Calculations on a (01-3) slab of Ni7Pt4 [P-1] with r²SCAN (remark: on (01−3), O next to Ni, H to Pt) yield a H2O dissociation barrier relative to the adsorbed molecule at the r2SCAN level of 0.70 eV, an Ea(H2O(g) dissociative adsorption, r2SCAN) of 0.07 eV, a r2SCAN final-state (FS) energy of H2O split into neighbouring adsorbates of -0.76 eV and a r2SCAN transition-state energy for H2O dissociation of 0.071 eV.